Simulation summary

Q: What does SevenNet-l3i5 (machine-learned potential) give for NaLi2Rh3O6 (C2/m)?
A: The polycrystalline transverse sound velocity is 2.659 km s⁻¹ and the θD from the mean sound velocity is 408.1 K.

Task: estimate the PET-OMat-S (machine-learned potential) result for Mg2CdC3N6 (C2/m, No. 12).
Answer: polycrystalline transverse sound velocity 3.185 km s⁻¹ and θD from the mean sound velocity 465.0 K

Task: estimate the MACE-MPA-0 (machine-learned potential) result for Sn2GeC3Si4 (Cm, No. 8) (remark: doubtful: it relaxed to a cell whose proportions differ from the given one's by over 8%).
Answer: polycrystalline transverse sound velocity 2.811 km s⁻¹ and θD from the mean sound velocity 371.0 K

Q: What does PBE give for ordered AlP0.8As0.2 (I-4, No. 82)?
A: The polycrystalline transverse sound velocity is 4.186 km s⁻¹ and the θD from the mean sound velocity is 498.8 K.

Task: estimate the PBEsol result for Cs4Ag3AuO4 (cesium silver gold oxide) (Fmm2, No. 42).
Answer: polycrystalline transverse sound velocity 1.251 km s⁻¹ and θD from the mean sound velocity 140.7 K

Q: What does PET-OMat-S (machine-learned potential) give for ordered Hf2.5Zr0.5N4 (R-3m, No. 166)?
A: The polycrystalline transverse sound velocity is 2.845 km s⁻¹ and the θD from the mean sound velocity is 400.4 K.

Q: What does MACE-MPA-0+D3(BJ) (machine-learned potential) give for Y2TaSbO8 (P2, No. 3)?
A: The polycrystalline transverse sound velocity is 3.143 km s⁻¹ and the θD from the mean sound velocity is 447.8 K.

Task: estimate the SevenNet-l3i5 (machine-learned potential) result for MgZnCd4O6 (Cm).
Answer: polycrystalline transverse sound velocity 2.114 km s⁻¹ and θD from the mean sound velocity 286.3 K

Q: What does PET-OMat-S (machine-learned potential) give for CaZnCr4S8 (F-43m)?
A: The polycrystalline transverse sound velocity is 2.371 km s⁻¹ and the θD from the mean sound velocity is 295.8 K.

Task: estimate the PET-OMat-S+D3(BJ) (machine-learned potential) result for Cd3HgSeTe3 (Cm, No. 8).
Answer: polycrystalline transverse sound velocity 1.400 km s⁻¹ and θD from the mean sound velocity 146.0 K

Task: estimate the MACE-MPA-0 (machine-learned potential) result for Mg3CdPb2O8 (magnesium cadmium lead oxide) (R-3m, No. 166).
Answer: polycrystalline transverse sound velocity 2.643 km s⁻¹ and θD from the mean sound velocity 374.2 K

Q: What does PBE give for ordered InTe0.5S0.5 (Pmn21, No. 31)?
A: The polycrystalline transverse sound velocity is 1.495 km s⁻¹ and the θD from the mean sound velocity is 156.6 K.

Q: What does PET-OMAD-S (machine-learned potential) give for Cu4BiSb3S8 (Pm, No. 6)?
A: The polycrystalline transverse sound velocity is 2.198 km s⁻¹ and the θD from the mean sound velocity is 268.1 K.

Q: What does MACE-MPA-0 (machine-learned potential) give for HfNbZrTiO8 (Pm, No. 6)?
A: The polycrystalline transverse sound velocity is 2.644 km s⁻¹ and the θD from the mean sound velocity is 393.9 K.

Q: What does PET-MAD-S 1.6 (machine-learned potential) give for Nb4P4SeS3 (C2, No. 5)?
A: The polycrystalline transverse sound velocity is 3.460 km s⁻¹ and the θD from the mean sound velocity is 450.3 K.

Task: estimate the MACE-MPA-0 (machine-learned potential) result for TiIn3O6 (titanium indium oxide) (R3, No. 146).
Answer: polycrystalline transverse sound velocity 2.833 km s⁻¹ and θD from the mean sound velocity 406.5 K

Task: estimate the PET-MAD-S 1.6 (machine-learned potential) result for SnPb2SiGe4 (Amm2, No. 38).
Answer: polycrystalline transverse sound velocity 1.977 km s⁻¹ and θD from the mean sound velocity 215.3 K

Task: estimate the PBE result for Ba2SnO4 (Pbam).
Answer: polycrystalline transverse sound velocity 2.370 km s⁻¹ and θD from the mean sound velocity 305.5 K

Q: What does PBE give for ordered Sr0.375Ca0.625 (I4/mmm, No. 139)?
A: The polycrystalline transverse sound velocity is 1.864 km s⁻¹ and the θD from the mean sound velocity is 171.9 K.

Task: estimate the PET-OMat-S (machine-learned potential) result for Ni3RuSi8 (Pm-3m).
Answer: polycrystalline transverse sound velocity 2.894 km s⁻¹ and θD from the mean sound velocity 405.7 K

Q: What does PET-OMat-S (machine-learned potential) give for ordered PdAs0.5P1.5 (P1, No. 1)?
A: The polycrystalline transverse sound velocity is 2.821 km s⁻¹ and the θD from the mean sound velocity is 357.8 K.

Q: What does Stillinger-Weber (force field) give for Cd6TeSSe4 (Cm)?
A: The polycrystalline transverse sound velocity is 2.298 km s⁻¹ and the θD from the mean sound velocity is 250.0 K.

Task: estimate the PET-MAD-S 1.6 (machine-learned potential) result for Hf2ZrW3N6 (P3).
Answer: polycrystalline transverse sound velocity 3.483 km s⁻¹ and θD from the mean sound velocity 509.0 K

Q: What does PBEsol give for Al4As3P (Pm-3m)?
A: The polycrystalline transverse sound velocity is 2.729 km s⁻¹ and the θD from the mean sound velocity is 351.1 K.